Calculations on HfSnW₂O₁₀ (space group Pm) with rSCAN (remark: doubtful: it includes the strain energy of another functional's geometry) yield a mixing enthalpy with respect to Pm SnWO₅ and Pm HfWO₅ of 13.6 meV atom⁻¹.